Calculations on a gain peak (mostly the O-H stretch of weakly hydrogen-bonded OH bonded to Si; the lower in wavenumber of 2 such) in the infrared difference spectrum (after less before, reacting groups only, field normal to the surface, 20 cm-1 line width) of the step O-SiMe3* + BCl3 → O-BCl2* + SiMe3Cl (earlier: SiMe3(NMe2) binds at O-H and loses NMe2 as HNMe2) on low-cristobalite SiO2(101) (single-silanol coverage: 4.9 nm⁻²) (cell area 1.6 nm²) with r2SCAN+rVV10 (remark: not checked against measurements; the product may have lower forms) yield an infrared intensity gained (per cell, as that of one line of the same height) of 73 km/mol.
Calculations on a Cu–Zn defect pair (Cu_i–Zn_Al) in sapphire (Al2O3) (charge +1, spin 1/2, about C1 symmetry, nucleus: Zn with 6 O at 1.93 to 2.13 Å and 1 Cu at 2.18 Å, part of the defect, 2.18 Å from the atom with the most spin) with PBEsol on HSE06 geometries yield a quadrupole coupling eQVzz/h of ⁶⁷Zn of -4.34 MHz and a net spin on the atom (in its Voronoi cell) of 0.000 electrons.
Calculations on the reaction MoP(PF3)2* → Mo(PF3)2* + P* on Mo/N-terminated β-Mo2N(001) with optB88-vdW//rev-vdW-DF2 (remark: this method puts whole depositions too far uphill) yield a reaction energy (each species adsorbed separately) of -0.33 eV.
With r2SCAN+rVV10, we obtain for dicobalt hexacarbonyl tert-butylacetylene adsorbed on amorphous HfO2 with 6.7 F per nm² (coverage 0.84 per nm², intact) (remark: not checked against measurements; one small patch, and a learned potential made the glass; the surface is metastable, as it has a lower form) an adsorption energy (negative if bound) of -1.45 eV.
Calculations on a C–Al defect pair (C_O–Al_Hf) in HfZrO4 in No. 7 (polar orthorhombic phase, Hf and Zr in alternate (001) planes, charge 0, spin 1/2, on the O site with 2 Hf and 1 Zr at a mean 2.11 Å, about C1 symmetry, nucleus: Zr with 7 O at 2.09 to 2.26 Å, 3.15 Å from the atom with the most spin) with DD-PBE0 on HSE06 geometries (remark: the isotropic part lacks core polarization) yield an axial ⁹¹Zr hyperfine coupling b (A∥ = a + 2b) of -1.56 MHz.
Calculations on Ni in place of Sc at the Σ = 3 (112) symmetric tilt grain boundary (tilt axis [1-10]) in L1_2 Al3Sc (one solute per 1.64 nm² of boundary area) with DFT (r2SCAN) (remark: not checked against measurements; the host has moments that may be an artifact; the cut leaves faces that lie above the crystal's plain ones) yield a Rice-Wang change in the work of separation per solute atom (negative if embrittling) (solute left where the cleavage finds it) of -0.37 eV, a change in the work of separation per area (solute left where the cleavage finds it) of -0.04 J/m² and a free-surface segregation energy from a substitutional site in bulk Al3Sc (negative if bound) (solute left where the cleavage finds it) of -1.49 eV.
Calculations on a Co interstitial defect (Co_i) in diamond cubic Si in No. 227 (q = +1, S = 2/2, without phonon–carrier scattering, n_def = 1×10²⁰ cm⁻³) with PBEsol (partly with r2SCAN force constants) + T-matrix and Boltzmann transport (remark: the same calculation in r2SCAN missed its lab check on dopants that give free carriers; leaves out scattering by the defect's spin or reorientation; sensitive to a small gap between the defect's levels) yield a reduction of the lattice thermal conductivity at 300 K of 45 % and an added thermal resistivity at 300 K of 6.1 m K/kW.
With r2SCAN+rVV10, we obtain for the reaction SiH2Cl2(g) + H* → SiH2Cl* + HCl(g) (exchange with a surface group; the molecule's Cl atom bonds to the surface group's H atom, and the rest of the molecule stays on the surface) at a surface N atom on H-covered AlN(000-1) (three in four outer atoms covered by H, A = 1.00 nm²) (remark: not checked against measurements) an adsorption energy before reaction (negative if bound) of -1.56 eV, a reaction energy (from the separated reactants to the separated products) of 0.18 eV, a reaction energy (from the separated reactants to the adsorbed products, before desorption) of -0.12 eV and a desorption energy of the gaseous product of 0.29 eV.
With DFT (r2SCAN), we obtain for an O atom (bonded to 2 In and 1 Ga; 3.48 Å from the defect) at interstitial H (charge -1; as H on metal; nearest metals Ga at 1.8 Å, In at 1.9 Å, In at 3.0 Å, In at 3.6 Å and In at 3.7 Å) in amorphous In-Ga oxide (In:Ga = 1:1) (remark: such values missed their lab check; a learned potential made the glass; usually not the lowest form at this charge; includes a lasting rearrangement of the glass; the sign means little, as η is near 1) a quadrupole coupling C_Q of ¹⁷O of -4.32 MHz and a field-gradient asymmetry η of 0.94.
With rev-vdW-DF2, we obtain for a parallel bilayer of SnS2 on HfS2 sliding from AbC AbC to AbC BcA stacking (sites lettered from the bottom, anions in capitals, strained to a common lattice) (remark: not checked against measurements; this method probably binds layers somewhat too strongly) an interlayer binding energy (in AbC AbC stacking) of 17.98 meV/Å², a sliding barrier (out of AbC AbC stacking) of 23.04 meV per unit cell, a sliding barrier per area (out of AbC AbC stacking) of 2.003 meV/Å² and a sliding barrier (out of AbC BcA stacking) of 6.89 meV per unit cell.
Calculations on Mo on Si's site in 3C-SiC in F-43m (net spin 0 μB at charge +2 and 1 μB at charge +1) with HISS (remark: such values missed their lab check) yield an emission width at 0 K (electron capture at charge +2) of 0.43 eV.
Calculations on the reaction SiH3Cl* → SiH3* + Cl* on Ni/Si-terminated NiSi(111) precovered with 1.9 (Cp) per nm² (surface cell area 1.54 nm²) with harmonic transition-state theory on RPBE//rev-vdW-DF2 (remark: an adsorbed state may be short-lived; the reactant is unbound in this method, so this means little) yield a log10 of the forward rate constant in s⁻¹ (200 °C) of 9.4, a log10 of the forward rate constant in s⁻¹ (300 °C) of 9.8 and a log10 of the forward rate constant in s⁻¹ (400 °C) of 10.2.
With DFT (PBEsol), we obtain for Mn diffusion along the coincidence interface of Cu(001) with TiN(001) (matched at 13:9 surface cells, rotated by 33.7°, TiN strained by 1.5% and 1.5%) (remark: the same calculation in r2SCAN missed its lab check; an idealized interface; may depend on the cell's width) an activation energy including any defect formation (along [110]) of 1.76 eV, an activation energy including any defect formation (along [-110]) of 1.76 eV, an activation energy in the easiest direction minus the bulk's of -0.27 eV and an activation energy in the easiest direction minus the bulk's, plus the segregation energy of -0.80 eV.
With DFT (r2SCAN), we obtain for an O atom (bonded to 2 In and 2 Ga; 3.18 Å from the defect) at interstitial H (charge +1; as a hydroxyl; nearest metals Ga at 2.4 Å, Ga at 2.4 Å, Ga at 2.4 Å, In at 2.8 Å and In at 2.9 Å) in a-In-Ga-O (cation ratio In:Ga = 2:1) (remark: not checked against measurements; a learned potential made the glass; without the cell's charged background, about 0.2 eV higher per unit of positive charge; with the core hole its sign may differ) an initial-state O 1s binding-energy shift (relative to its element's mean in the defect-free film) of -0.05 eV and an initial-state O 1s binding-energy shift (relative to the same atom without the defect) of 0.11 eV.
With HSE06 ΔSCF on HSE06+D3(BJ) geometries, we obtain for a Se atom (bonded to 3 W at 2.49 to 2.52 Å; 3.0 Å from the defect's centre; 1.7 Å into the monolayer WSe2 from the interface) at an O dangling bond (backed by two Hf) with Cl in place of the O (charge 0; 0.9 Å into the amorphous HfO2 from the interface) in a stack of amorphous HfO2 on monolayer WSe2 (remark: atoms' shifts narrowly missed their lab check; one small model of the interface) a core-level Se 3d binding-energy shift (relative to the same atom without the defect) of -0.18 eV.
With DFT (r2SCAN), we obtain for an O atom (bonded to 3 In; 3.74 Å from the defect) at interstitial H (charge +1; as a hydroxyl; nearest metals Zn at 2.4 Å, In at 2.7 Å, In at 2.8 Å, In at 3.0 Å and In at 3.5 Å) in a-In-Zn-O (cation ratio In:Zn = 5:1) (remark: not checked against measurements; a learned potential made the glass; without the cell's charged background, about 0.2 eV higher per unit of positive charge; with the core hole its sign may differ) an initial-state O 1s binding-energy shift (relative to its element's mean in the defect-free film) of 0.01 eV and an initial-state O 1s binding-energy shift (relative to the same atom without the defect) of -0.03 eV.
With harmonic transition-state theory on RPBE//rev-vdW-DF2, we obtain for SiH2I2(ads) → SiHI2(ads) + H(ads) on C54 TiSi2(111) (Si termination, CH3 precoverage 10.3 nm⁻²) (surface cell area 1.36 nm²) (remark: the surface itself rearranges; the layer rearranges into a lower form than its reference; the layer has a lower arrangement that the search missed; counts from the reactant's rearranged layer; may include a further rebuilding of the surface; the barrier may be too low, as DFT didn't follow the whole path; the reactant is unbound in this method, so this means little) a log10 of the forward rate constant in s⁻¹ (200 °C) of -7.1, a log10 of the forward rate constant in s⁻¹ (300 °C) of -3.7 and a log10 of the forward rate constant in s⁻¹ (400 °C) of -1.3.
Calculations on Co(CO)3(NO)* on Co/Si-terminated CoSi(100) precovered with 12.8 H*/nm² (surface cell area 1.17 nm²) with rev-vdW-DF2 (remark: this method missed its lab check on clean surfaces; the layer rearranges into a higher form than its reference, and a lower one may exist; an adsorbed state may be short-lived; it may split as it lands) yield an adsorption energy (negative if bound) of -0.69 eV.
Calculations on a single Y adatom on Ni(111) with RPBE yield a distance to the nearest Ni atom (at its lowest site) of 2.52 Å, a height above the clean surface's outermost atom (at its lowest site) of 2.00 Å, a Bader charge (at its lowest site) of 1.33 e, a magnitude of its Hirshfeld spin moment (at its lowest site) of 0.18 μB and an energy in the hcp hollow less that in the fcc hollow of -0.055 eV.
With rev-vdW-DF2, we obtain for the reaction Ru(CH3)Cp(CO)2* → Ru(cyclo[CCHCHCHCH])(CH3)(CO)2* + H* on Ru(0001) precovered with 10.1 O per nm² (1.59 nm² cell) a C-H distance in the transition state (breaking bond) of 1.73 Å, a magnitude of the transition state's imaginary frequency (rigid slab) of 815 cm-1, a net Bader charge on the adsorbate in the transition state of 0.04 e and a zero-point correction to the forward barrier of -0.20 eV.
With B3LYP-D4/C-PCM, we obtain for the second transition state in the aqueous cleavage of the Si-O bond of Si(OH)F2-OSi(OH)3 (a cluster model of SiO2) by HF with HCl (3 further explicit waters, etchant at 1 mol/L, its parts already together, associative path; at this point: H transfer) a Si-O distance (bond to the leaving group) of 1.834 Å and a magnitude of the imaginary frequency of 279 cm-1.
With r2SCAN+rVV10, we obtain for polar orthorhombic (Pca21) Hf0.5Zr0.5O2 with Ba on 6.25% of the cation sites and Nb on 12.5% of the cation sites (stress-free, one quasi-random Hf13Zr13Nb4Ba2O64 cell, uniform polarization reversal with the polar and spacer layers swapping roles) (remark: another path to the same state is lower) a volume per cation site (at the transition state) of 36.65 Å³ and a theoretical band gap (at the transition state) of 3.15 eV.
With transition-state theory with Eckart tunneling on PW6B95-D3(BJ)//ωB97X-D3(BJ), we obtain for the vapor-phase oxidative addition (OA) step IrCl(CO)2 + CH3OH → IrH(CH3O)Cl(CO)2 (remark: the same calculation in ωB97M-V missed its lab check on rates; may be far slower at low pressure; the pair may be trapped as a complex) a log10 of the rate constant in cm³ molecule⁻¹ s⁻¹ (100 °C, high-pressure limit) of -20.4, a log10 of the rate constant in cm³ molecule⁻¹ s⁻¹ (200 °C, high-pressure limit) of -19.2, a log10 of the rate constant in cm³ molecule⁻¹ s⁻¹ (300 °C, high-pressure limit) of -18.4 and a log10 of the rate constant in cm³ molecule⁻¹ s⁻¹ (400 °C, high-pressure limit) of -17.8.
Calculations on a Mn–Ge defect pair (Mn_Ga–Ge_Ga) in wurtzite GaN in No. 186 (charge +1, spin 2, about C1 symmetry, nucleus: Ga with 4 N at 1.93 to 1.95 Å, 3.21 Å from the atom with the most spin) with r2SCAN on HSE06 geometries yield a quadrupole coupling eQVzz/h of ⁶⁹Ga of 2.79 MHz and a net spin on the atom (in its Voronoi cell) of 0.014 electrons.